Q: What does DFT (r2SCAN) give for Ni3SiP in Pmc2_1?
A: The imaginary dielectric function ε_2 (interband only) at 3 eV is 11 and the imaginary dielectric function ε_2 (interband only) at 5 eV is 9.4.